[hybrid DFT (HSE06)] monoclinic HfO2, La substituting for Hf next to Cu in an interstitial position, charge -1, spin 1/2, about C1 symmetry, nucleus: La with 7 O at 2.24 to 2.46 Å, part of the defect, 3.05 Å from the atom with the most spin (remark: hardly checked against measurements for such a metal; this charge is never the stable one; the isotropic part lacks core polarization): principal ¹³⁹La hyperfine coupling of smallest magnitude = -4.72 MHz, lanthanum-139 principal hyperfine constant A_2 (second largest in magnitude) = -5.28 MHz, eigenvalue of the ¹³⁹La hyperfine interaction tensor with the largest absolute value = -5.79 MHz
[collision-limit rate theory on r2SCAN-D4//ωB97X-D3(BJ)] vapor-phase ligand metathesis of HfH3F with AlH3 giving HfH4 and AlH2F (remark: not checked against measurements; no saddle was found, and the real rate may be far lower; the pair may be trapped as a complex): upper bound on log10 k_HPL at 100 °C (k in cm³/molecule/s) = -19.3, upper bound on log10 k_HPL at 200 °C (k in cm³/molecule/s) = -17.1, upper bound on log10 k_HPL at 300 °C (k in cm³/molecule/s) = -15.8, upper bound on log10 k_HPL at 400 °C (k in cm³/molecule/s) = -14.8
[DFT (r2SCAN)] amorphous ternary oxide containing indium and gallium in a mole ratio of 1 to 5, O atom (bonded to 1 In and 2 Ga; 3.62 Å from the defect) at an O vacancy holding two H (charge 0; as two H on metals; the missing O was bonded to 3 Ga; nearest metals Ga at 2.0 Å, Ga at 2.1 Å, Ga at 2.5 Å, Ga at 3.4 Å and In at 3.5 Å) (remark: such values missed their lab check; a learned potential made the glass): ¹⁷O quadrupolar coupling constant C_Q = 5.59 MHz, η_Q = 0.06
[RPBE] 2-atom Ta cluster on bare C54 TiSi2, (001) face, lowest-energy motif found, surface reactions not excluded (remark: the same calculation in r2SCAN+rVV10 missed its lab check; may include a change of the surface itself; it reacts with the surface, and a lower structure may well be missing; the thin slab distorts; the surface is metastable, as it has a lower form): energy per atom to break the cluster up completely into isolated adatoms on the surface = -0.51 eV, energy per atom relative to the bulk metal = -0.08 eV, binding energy per atom relative to free atoms (positive = bound) = 7.55 eV
[DFT (r2SCAN)] In-Ga-Zn oxide (amorphous, 2:1:1 metal atomic ratio), O atom (bonded to 2 In, 1 Ga and 1 Zn; 2.80 Å from the defect) at an O vacancy with one H 2.2 Å away (charge -1; as H on metal; the missing O was bonded to 1 In and 2 Ga; the metals nearest to the vacant site are Ga at 1.0 Å, Ga at 1.8 Å, In at 2.7 Å, In at 3.0 Å and Zn at 3.4 Å) (remark: not checked against measurements; a learned potential made the glass; metals trap two of the electrons, and in HSE06 such forms are almost never as stable as charge +1; without the cell's charged background, about 0.2 eV higher per unit of positive charge; with the core hole its sign may differ): O 1s BE shift (initial state only) vs. mean O BE of the defect-free film = -0.18 eV, initial-state O 1s core-level shift (CLS) from the same atom's binding energy in the pristine structure = -0.01 eV
[DFT (r2SCAN)] excess argon atom in a-Ta4N5, averaged over the simulated samples (remark: not checked against measurements; a most stable site has a host atom moved to another place, and a lower one may have been missed; a cell of the glass isn't fully settled; a learned potential made the glass): zero-point correction to the solution energy at the most stable site (from Ar gas) = 0.04 eV
[r2SCAN+rVV10] one H2S molecule on free-standing monolayer h-BN with a ten-atom hole (two fused rings) whose 8 rim atoms each carry one H, the relaxed defect's two sides differ, and one is called the upper, at the transition state for passing through (remark: within the noise): 8th highest harmonic frequency from the guest-only partial Hessian = 87 cm⁻¹, imaginary wavenumber along the reaction path (frozen sheet) = 76 cm⁻¹
[harmonic transition-state theory on optB88-vdW//rev-vdW-DF2] dissociation of adsorbed AlHF2 into AlF2* and H* on Al-terminated Ni2Al3(10-11) (remark: the same calculation in rev-vdW-DF2 missed its lab check on barriers): log10 k_f(200 °C) in s⁻¹ = 8.0, log10 k_f(300 °C) in s⁻¹ = 8.9, log10 k_f(400 °C) in s⁻¹ = 9.6, log10(k_rev/s⁻¹) at 300 °C, per site at unit coverages = 10.8, log10 of the probability of reaction per surface impingement from the gas at 300 °C = 0.0
[rev-vdW-DF2] the reaction Ti(N(CH3)2)2Cl2* → Ti(CH3NCH2)(N(CH3)2)Cl2* + H* on Al-terminated Al3Ti(110) precovered with 2.9 N(CH3)2 per nm², 1.4 nm² cell (remark: the program warned about an electronic state; the layer rearranges into a higher form than its reference, and a lower one may exist): breaking C-H bond distance at the TS = 2.04 angstrom, ν_imag of the transition state (magnitude, slab frozen) = 153 cm⁻¹, ZPE correction to the forward barrier = -0.15 eV
[RPBE//rev-vdW-DF2] the reaction Mo(PhEt)2* + O* → Mo(cyclo[C(CHCH3)CHCHCHCHCH])(PhEt)* + OH* on Mo(321) precovered with 7.8 O per nm², 1.67 nm² cell, PhEt: ethylbenzene (remark: a pose with a barely broken bond is lower; an adsorbate's ring lies on the surface, and has nearly left its metal; an adsorbed state may be short-lived; the layer rearranges into a higher form than its reference, and a lower one may exist; the barrier may be far too high, as the path may not begin at the reactant's lowest pose; only an estimate, as no saddle converged): reaction barrier referenced to the separately adsorbed reactants = 2.04 eV
[r2SCAN+rVV10] Si22C22O33H66 supercell representing low-k OSG (SiCOH) with one terminal methyl per Si, reaction Si-CH3 + HBr → Si-Br + CH4 of one molecule with one Si-CH3 bond, at one 1.84 Å bond picked as typical, with the attacked Si bonded to O at 1.62, O at 1.63, O at 1.63 and C at 1.84 Å, and the leaving C to 3 H and 1 Si at angles of 111°, 111° and 111° to the bond, before the molecule comes (remark: the glass is a bond-switching model): q_Bader(attacked Si) = 3.16 e, q_Bader(leaving C) = -0.74 e
[ωB97M-V//ωB97X-D3(BJ)] gaseous Cu(nacnac)(NCMe), name: (acetonitrile)(N,N'-dimethyl-2,4-pentanediiminato)copper (remark: the ion is at best metastable): r_rms (added-electron orbital, anion at its optimized geometry) = 1.9 angstrom
[r2SCAN+rVV10//rev-vdW-DF2] AlH(CH3)2* + CuI* → AlH(CH3)2I* + Cu* step on the (001) facet of the η2 phase of CuAl with Al/Cu termination, Miller indices referred to axes b < c < a (remark: this method puts whole depositions too far uphill): ΔE_rxn (species adsorbed separately) = 0.85 eV
[harmonic transition-state theory on optB88-vdW//rev-vdW-DF2] the reaction Nb(CH3)3Cl2* → Nb(CH2)(CH3)2Cl2* + H* on Si-terminated NbSi2(10-12) precovered with 6.5 CH3 per nm², 1.53 nm² cell (remark: the same calculation in rev-vdW-DF2 missed its lab check on clean surfaces' barriers; the surface itself rearranges; the barrier may be far too high, as the path may not begin at the reactant's lowest pose; the saddle has no imaginary mode on a rigid slab; the layer rearranges into a higher form than its reference, and a lower one may exist; may include a further rebuilding of the surface; may be too fast, as any rise to the separated fragments isn't counted): log10 k_f(200 °C) in s⁻¹ = -4.2, log10 k_f(300 °C) in s⁻¹ = -2.1, log10 k_f(400 °C) in s⁻¹ = -0.7
[harmonic transition-state theory on rev-vdW-DF2] fragmentation of cyclo[CH(SiH)CHCHCHCH] into Cp and SiH (all species adsorbed) on the (210) plane of HfSi (Si termination, axes ordered b < c < a) (remark: this method missed its lab check on barriers): log10 k_f(200 °C) in s⁻¹ = 7.7, log10 k_f(300 °C) in s⁻¹ = 8.7, log10 k_f(400 °C) in s⁻¹ = 9.4, log10(k_rev/s⁻¹) at 300 °C, per site at unit coverages = 5.2
[LAK on r2SCAN geometries] amorphous In-Ga-Zn oxide (In:Ga:Zn = 3:1:1), In atom (with a share of the trapped electrons; neighbours O at 2.22, 2.25, 2.29 and 2.44 Å; nearest metal Ga at 2.60 Å; 2.46 Å from the defect) at an O vacancy holding one H (charge -1; as H on metal; the missing O was bonded to 4 In; nearest metals In at 2.2 Å, In at 2.3 Å, In at 2.5 Å, In at 2.6 Å and Ga at 3.5 Å) (remark: such values missed their lab check, which had only other elements; a learned potential made the glass; it may ionize in a larger cell; metals trap two of the electrons, and in HSE06 such forms are almost never as stable as charge +1; the sign means little, as η is near 1): ¹¹⁵In nuclear quadrupole coupling constant (C_Q) = -408 MHz, η_Q = 0.84
[r2SCAN on r2SCAN+rVV10 geometries] bare Al(111) surface, surface Al atom (bonded to 6 Al, and to C and Co of the adsorbate; 0.3 Å above the adsorbate-free surface's top heavy atom) beside the adsorbed product of the step Co(C5H5)(CO)* → Co(C5H5)* + CO* (earlier: CoCp(CO)2 dissociates at its bond to CO), surface concentration Γ = 0.91 nm⁻² (remark: the product may have lower forms): Bader atomic charge q(Al) in the electronic ground state = 1.06 e, QTAIM charge of Al in the presence of the core hole, including the hole's charge = -0.32 e
[transition-state theory on HSE06-D3(BJ)//r2SCAN+rVV10] Al2O3(0001) (α phase, bare surface), ligand transfer O* + BF3 → O-BF2* + F*, which hands F to a top Al atom (originally bonded to 3 O), A = 1.37 nm² per surface cell (remark: not checked against measurements): log10 k_ads→TS (s⁻¹) at 150 °C, adsorbed state as reactant = 11.9, log10 k_ads→TS (s⁻¹) at 250 °C, adsorbed state as reactant = 12.1
[DFT (r2SCAN)] GaN (P63mc) with As on 1.39% of the N sites (6.1×10²⁰ cm⁻³), periodic array of neutral dopants, at the undoped r2SCAN lattice, no spin-orbit coupling (remark: not checked against measurements): calculated undoped host band gap = 2.326 eV
[harmonic transition-state theory on rev-vdW-DF2] elementary step Si3H8* → SiH3SiH2SiH2* + H* on the Si termination of tetragonal MoSi2(112) at 14.5 nm⁻² F precoverage, lateral cell area: 1.24 nm² (remark: this method missed its lab check on clean surfaces' barriers; the layer has a lower arrangement that the search missed; the barrier may be far too high, as the path may not begin at the reactant's lowest pose; the surface itself rearranges; counts from the reactant's rearranged layer; the top may be too high, as its layer is in a higher form than the reactant's; may include a further rebuilding of the surface): log10(reaction probability per collision from the gas) at 300 °C, site blocking by the layer ignored = -15.0
[rev-vdW-DF2] subsurface S interstitial in Al-terminated γ-TiAl(110), indices of the four-atom cell, 1.5 S atoms/nm², most stable site up to 2.15 Å deep (remark: metastable, as a structure with a displaced host atom lies lower): lowest of the three vibrational frequencies of S (host atoms fixed) = 307 cm⁻¹, middle of the three vibrational frequencies of S (host atoms fixed) = 387 cm⁻¹, highest of three vibrational eigenfrequencies with only the S atom free to move = 429 cm⁻¹
[CCSD(T)//ωB97X-D3(BJ)] gaseous Cu(allyl)2, name: bis(allyl)copper (remark: not checked against measurements): IE_v = 6.27 eV, IE_ad = 5.65 eV, electron affinity at the fixed neutral geometry = 0.77 eV, EA_ad (rearranged anion structure) = 1.89 eV, vertical detachment energy of the rearranged anion = 3.06 eV
[DFT (r2SCAN)] 4H-SiC, S substituting for C next to a C vacancy, 4H polytype, charge +2, Cs symmetry, atom: the defect's S, with 4 Si as neighbours: on-site force constant along the stiffest axis (all other atoms fixed) = 19.4 eV/Å², intermediate principal value of the onsite force-constant tensor Φ_ii (all other atoms clamped) = 19.0 eV/Å², self-force constant along the softest principal axis with the rest of the lattice frozen = 13.4 eV/Å²
[LAK on r2SCAN geometries] amorphous ternary oxide containing gallium and zinc in a mole ratio of 1 to 1, O atom (bonded to 3 Ga; 2.21 Å from the defect) at an O vacancy holding one H (charge +1; as H on metal; the missing O was bonded to 2 Ga and 1 Zn; nearest metals Ga at 1.5 Å, Ga at 2.1 Å, Zn at 2.3 Å, Ga at 3.3 Å and Ga at 3.4 Å) (remark: such values missed their lab check; a learned potential made the glass): ¹⁷O quadrupolar coupling constant C_Q = 6.10 MHz
[r2SCAN on HSE06 geometries] beta-Ga2O3, Rh substituting for Ga, charge +1, spin 1/2, on the Ga site with 6 O at a mean 2.00 Å, about Cs symmetry, nucleus: Ga with 4 O at 1.82 to 1.88 Å, 3.36 Å from the atom with the most spin, mean of 2 alike (remark: the sign means little, as η is near 1): ⁶⁹Ga nuclear quadrupole coupling eQV_zz/h = 21.4 MHz
[DFT-PBEsol] supported Sn_3 cluster on NH2- and NH-covered β-Si3N4(10-10) (4.5 and 4.5 per nm², respectively), prior to any reaction with the substrate (remark: the same calculation in r2SCAN+rVV10 missed its lab check; may include a change of the surface itself): ΔE(upright or heaped − flat-lying) = -0.04 eV
[r2SCAN on r2SCAN+rVV10 geometries] SrTiO3 in the amorphous state, reaction Ti-O + NH3 → Ti-NH2 + H-O of one molecule with one Ti-O bond, lowest-lying among such bonds considered (remark: barely checked against measurements; a learned potential made the glass; probably about 0.2 eV too low, to judge by coupled cluster on molecules; the search is unsure in glasses with a metal; the attacked bond doesn't fully break): E_TS (vs. free gas + empty glass) = 0.42 eV
[r2SCAN+rVV10] HfSiO4 in the amorphous state, reaction Hf-O + CH3OH → Hf-OCH3 + H-O of one molecule with one Hf-O bond, one site picked for a low-lying product, d(Hf–O) = 1.87 Å, ∠Hf–O–Hf = 149°, attacked Hf bound to 6 O, leaving O to 2 Hf (remark: a learned potential made the glass): calculated Γ-point band gap of the cell before the molecule is introduced = 4.76 eV, calculated Γ-point band gap of the supercell in the pre-reaction complex = 4.62 eV
[LAK + Landauer transport] substitutional W on the Sc sublattice at the Σ11 (113)[1-10] symmetric tilt boundary in L12 Al3Sc, 1.81 solute atoms/nm² (remark: the same calculation in r2SCAN missed its lab check on pure metals' clean boundaries; may not be converged): segregation-induced change in GB specific resistance = -0.2 fΩ m², RA = 1.58 fΩ m², average electron reflection coefficient = 47.4 %, Landauer G/A = 0.3002 ×10¹⁵ S/m²
[optB88-vdW//rev-vdW-DF2] loss of one H atom from adsorbed CH3CH(CH3)OH to the Ir(111) surface, leaving CH3C(CH3)OH* and H*, at a chlorine precoverage of 7.8 atoms per nm², lateral cell area: 1.03 nm² (remark: the same calculation in rev-vdW-DF2 missed its lab check on clean surfaces' barriers; the barrier may be too high, as the path starts above the reactants' lowest state; the search may have missed a lower arrangement of the layer; the barrier may be too low, as DFT didn't follow the whole path; any barrier to entering the layer is left out): E_a,app (from the gas-phase reactant) = 0.08 eV
[r2SCAN on r2SCAN+rVV10 geometries] WO3 in the amorphous state, one H2 molecule, at one supercell's bottleneck, with a closest H–O contact of 3.07 Å and its centre 3.05 Å from the nearest atom of the empty host (remark: not checked against measurements; a learned potential made the glass; its cells are open ones, with large voids; a lower path may be missing; a structure isn't fully relaxed; the top is approximate, as no saddle converged): migration barrier from the lowest-energy site to the highest saddle point on the most favorable path through the glass = 0.03 eV
[r2SCAN+rVV10] two N atoms substituting for neighbouring Te atoms in the same atomic plane of free-standing monolayer 2H-MoTe2 (remark: not checked against measurements): zero-charge defect formation energy, reservoirs N2 gas and elemental solid Te = 1.44 eV